First-principles data

DFT-r2SCAN predicts that Sc3Al [P6_3/mmc, hexagonal] has an average volume per atom of 22 Å³ per atom.